Calculated properties

Crystal  Case  Method  Remark  Segregation energy from its most stable form, off the lattice sites beside an empty Co site, in bulk CoSi2 (negative if bound) (most stable site) [eV]
Mo substituting for Co at the coincidence interface of Si-terminated CoSi2(111) with N-terminated WC-type TaN(0001)  one solute atom per 0.86 nm², matched at 7:12 surface cells, rotated by 10.9°, TaN strained by -2.2% and -2.2%  r2SCAN  not checked against measurements; an idealized interface, with no sites tried inside the TaN; a lower structure may exist; the clean interface may be only metastable  -2.20